| Compound | Space group | Case | Method | Remark | Result |
|---|---|---|---|---|---|
| H interstitial in amorphous In-Ti-O (In:Ti = 5:1) | - | S4 (155-atom structural model) | HISS + transition-state theory with r2SCAN prefactors | a learned potential made the glass; the activation energy is too high, to judge by measurements on In-Ga-Zn oxides | defect diffusivity at 100 °C in charge state +1, as log10(D in cm²/s) -15.2; defect diffusivity at 200 °C in charge state +1, as log10(D in cm²/s) -12.3; defect diffusivity at 300 °C in charge state +1, as log10(D in cm²/s) -10.4; defect diffusivity at 400 °C in charge state +1, as log10(D in cm²/s) -9.1 |
| alpha-quartz silica | #154 | Zr-on-Si substitution complexed with a H interstitial, total magnetic moment 0 μB for q = +1 and 1 μB for q = 0 | DD-r2SCAN | one charge is never the lowest (negative U) | (0/+) defect level above the top of the valence band 7.22 eV; (0/+) defect level below the bottom of the conduction band 3.36 eV |
| the reaction MoH2Cp2* → MoHCp2* + H* on Si-terminated tetragonal MoSi2(112) precovered with 4.8 CH3 per nm² | - | 1.65 nm² cell | harmonic transition-state theory on rev-vdW-DF2 | this method missed its lab check on clean surfaces' barriers; the surface itself rearranges; the layer rearranges into a higher form than its reference, and a lower one may exist; may be too fast, as any rise to the separated fragments isn't counted | log10(k<sub>f</sub>/s⁻¹) at 200 °C 3.5; log10(k<sub>f</sub>/s⁻¹) at 300 °C 5.0; log10(k<sub>f</sub>/s⁻¹) at 400 °C 6.1; log10 of the reactive sticking probability at 300 °C, assuming no blocking by the layer -8.8 |
| bond scission of adsorbed CH<sub>2</sub>C(O)CHC(O)O that gives CH<sub>2</sub>C(O)CHCO* and O* on rhodium (100) | - | - | rev-vdW-DF2 | - | d(C–O) at the transition state for the bond being cleaved 2.13 Å; imaginary frequency of the transition state (magnitude, rigid slab) 296 cm-1; net atomic Bader charges summed over the adsorbate in the transition state -1.30 e; ΔE<sub>ZPE</sub>‡ for the forward reaction -0.07 eV |
| perovskite SrTiO<sub>3</sub>:Ca,Hf (1 Ca_Sr + 1 Hf_Ti per 8 f.u.) | - | single SQS cell clamped at its stress-free shape and volume, P1 space group, pseudocubic setting with a ≤ b ≤ c, one domain, T = 0 K | r2SCAN+rVV10 with PBEsol's Born charges and ε∞ | this method missed its lab check; the perovskite cell's tilts and polarity may come from its cation order; functionals disagree over twofold along one direction; the cell is polar, so this may be a frozen ferroelectric's response; omits the quantum motion that keeps real SrTiO3 non-polar | ⟨ε<sub>s</sub>⟩ 124; static dielectric constant along a 124; zero-frequency dielectric constant for E ∥ b 161; c-axis static dielectric constant 87.1 |
| TiN(111) with a full NH adlayer extending the nitrogen sublattice | - | Cl atom (in BCl2; bonded to B; accepting 2 H bonds from N; one of 2 alike) of the adsorbed product of the step N-H* + BCl3 → N-BCl2* + HCl, θ = 1.08 nm⁻² | r2SCAN+rVV10 | an idealized termination; the product may have lower forms | chlorine–boron bond length 1.82 Å; shortest H···acceptor distance among hydrogen bonds accepted from N 2.45 Å; height above the topmost non-hydrogen atom of the adsorbate-free surface 2.6 Å |
| a-InGaO (In:Ga = 1:2) | - | metal with a share of the trapped electrons at an O vacancy (charge 0) | r2SCAN | such values missed their lab check, which had only other elements; a learned potential made the glass; some sites may ionize in a larger cell; some sites include a lasting rearrangement of the glass | average absolute ¹¹⁵In quadrupole coupling constant C_Q for the 5 sites where In is bonded to 5 O 271 MHz |
| amorphous InGa<sub>3</sub>Zn<sub>2</sub>O<sub>8</sub> capped with amorphous HfO<sub>2</sub> | - | O atom (bonded to 1 H at 0.97 Å, 1 Zn at 2.02 Å, 1 In at 2.18 Å and 1 Hf at 2.30 Å; bonded to the added H; 0.1 Å into the amorphous InGa3Zn2O8 from the interface) at a Ga vacancy with added H (charge +1; spin moment 1 μB; 1.4 Å into the amorphous InGa3Zn2O8 from the interface) in a stack | PBEsol ΔSCF on HSE06 geometries | atoms' shifts narrowly missed their lab check; one small model of the interface; the mean of any spin-split line; includes a wider rearrangement of the stack; atoms move off their sites; the passivant doesn't stay bonded at the defect | O 1s core-level shift relative to the same atom in the defect-free structure 2.06 eV |
| ordered Hf<sub>0.5</sub>Zr<sub>0.5</sub>O<sub>2</sub> | #7 | Mg-on-Hf substitution complexed with a H interstitial, N↑ − N↓ equivalent to 1 μB at q = 0 and 0 μB at q = -1, higher-lying local minimum at q = 0 | HISS | one charge is never the lowest (negative U) | configuration-coordinate difference ΔQ between the q = 0 and q = -1 equilibrium geometries 3.93 amu^½ Å; largest single-atom relaxation between charge states 0 and -1 0.54 Å |
| amorphous oxide with a metal composition of In:Ga:Zn = 2:3:1 | - | Ga atom (bonded to 5 O; 3.75 Å from the defect) at an O vacancy (charge +2; the missing O was bonded to 1 In and 2 Ga; nearest metals In at 2.0 Å, Ga at 2.3 Å, Ga at 2.5 Å, Ga at 3.5 Å and Ga at 3.7 Å) | r2SCAN | not checked against measurements; a learned potential made the glass; includes a lasting rearrangement of the glass; without the cell's charged background, about 0.2 eV higher per unit of positive charge; with the core hole its sign may differ | initial-state Ga 1s core-level binding energy shift relative to the Ga average in the defect-free film 0.71 eV; initial-state gallium 1s core-electron binding energy minus that of the same atom without the defect 0.21 eV |
| Co-doped layered hexagonal ZnO (16.7% of cation sites, layers held flat) | - | fully relaxed, single Zn<sub>40</sub>Co<sub>8</sub>O<sub>48</sub> SQS | r2SCAN+rVV10 | not checked against measurements; a structure has almost no gap, so the k-mesh may be too coarse | relative energy with respect to the wurtzite phase 110.7 meV per formula unit |
| elementary step SiH<sub>2</sub>I<sub>2</sub>* → SiHI<sub>2</sub>* + H* over Ni/Si-terminated NiSi(111) with 7.8 Ni adatoms per nm² | - | cell cross-section 1.16 nm^2 | optB88-vdW//rev-vdW-DF2 | not checked against measurements; the surface itself rearranges; an adsorbate has partly split; an adsorbed state may be short-lived; it may split as it lands | energy of reaction with all species adsorbed separately 0.24 eV |